Task: estimate the GGA-PBEsol result for Cr4C3N in Pm-3m, #221 (remark: not the ground state; without LO-TO splitting).
Answer: highest phonon wavenumber at q = 0 (without LO–TO splitting) 612 cm-1